Computed values

Q: What does N12 give for the TaSr2O4 (100) surface (space group I4/mmm, No. 139) (film thickness 10.0 Å)?
A: The electronic DOS in a window of about ±0.2 eV centered on the Fermi energy is 0.383 states/eV per atom.

Task: estimate the WC result for tin arsenide (space group I4mm, No. 107).
Answer: electronic DOS in a window of about ±0.2 eV centered on the Fermi energy 0.266 states/eV per atom and mean magnitude of the group velocity on the Fermi surface 13.31 10⁵ m/s

Q: What does PBEsol give for the SnZnAu2Sr (100) surface (space group I-4m2, No. 119) (film thickness 4.4 Å)?
A: The electronic DOS in a window of about ±0.2 eV centered on the Fermi energy is 0.675 states/eV per atom.

Task: estimate the r2SCAN result for the In4Au5Ni (110) surface (space group C2/m, No. 12) (film thickness 11.8 Å).
Answer: electronic DOS in a window of about ±0.2 eV centered on the Fermi energy 0.403 states/eV per atom